Crystal	System	Theory	Result
α-cristobalite SiO2(101) with 4.9 single silanols per nm²	recoil ejection of O from the surface, kick along the outward normal to the O atom, which has 2 O-Si bonds to the surface and lies 1.50 Å below the highest atom, 1.63 nm² cell at 0 K, one trajectory after a recoil of 12.07 eV	r²SCAN molecular dynamics	force on oxygen directed back towards the surface at 4.57 fs 6.06 eV/Å; force on oxygen directed back towards the surface at 9.87 fs 7.76 eV/Å; force on oxygen directed back towards the surface at 15.67 fs 5.29 eV/Å; force on oxygen directed back towards the surface at 26.07 fs 1.79 eV/Å; force on oxygen directed back towards the surface at 38.07 fs 1.21 eV/Å; force on oxygen directed back towards the surface at 53.07 fs 0.69 eV/Å
initially bare TiN(100), then modified (N replaced by 2 O: 8.4 per nm²)	recoil ejection of O from the surface, kick along the outward normal to the O atom, which has 2 O-Ti bonds to the surface and is outermost, 0.71 nm² cell at 0 K, one trajectory after a recoil of 11.01 eV	r²SCAN molecular dynamics	force on oxygen directed back towards the surface at 4.76 fs 4.38 eV/Å; force on oxygen directed back towards the surface at 10.06 fs 5.78 eV/Å; force on oxygen directed back towards the surface at 15.39 fs 4.93 eV/Å; force on oxygen directed back towards the surface at 23.5 fs 2.27 eV/Å; force on oxygen directed back towards the surface at 33.53 fs 1.45 eV/Å; force on oxygen directed back towards the surface at 43.43 fs 0.90 eV/Å